a free-standing (100) film of 6 cation layers cut from monoclinic (P21/c) Hf0.5Zr0.5O2 (Hf and Zr in alternate planes, at -3% biaxial strain, bare) was studied in HSE06 on r2SCAN+rVV10 geometries (remark: not checked against measurements; the k-mesh can miss a band edge), where its electron affinity from the bulk CBM, averaged over both surfaces equals 2.76 eV.
a free-standing (-111) slab of monoclinic (P21/c) ZrO2 with 8 cation layers (2 F in place of one O, substitution density 4 per 44 Å² on each surface) was studied in r2SCAN+rVV10 (remark: not checked against measurements; the k-mesh can miss a band edge), where its electron affinity from the bulk CBM, averaged over both surfaces equals 5.39 eV.
a free-standing (110) film of 6 cation layers cut from tetragonal (P42/nmc) HfO2 (indexed on a 3.6 × 3.6 × 5.2 Å cell, with 1 × (O replaced by 2 F) on each face per 26 Å² cell) was studied in r2SCAN+rVV10 (remark: not checked against measurements; it may have no barrier to the lower form; only metastable; the k-mesh can miss a band edge), where its EA (bulk band edge, higher-vacuum-level surface) equals 3.53 eV and its electron affinity from the bulk CBM at the surface with the lower vacuum level equals 3.40 eV.
a freestanding anatase (I41/amd) TiO2 (112) slab with 6 cation layers (adsorbate density 3 H2O/29 Å² on each face) was studied in one-shot HSE06 on r2SCAN+rVV10 orbitals and geometries (remark: not checked against measurements; some molecules are loosely bound and turn easily; sensitive to the arrangement of H; one-shot gaps come out too wide in this compound; the k-mesh can miss a band edge), where its electron affinity E_vac − E_C (avg. of both sides) equals 3.55 eV and its calculated electronic band gap (counting any surface states) equals 4.22 eV.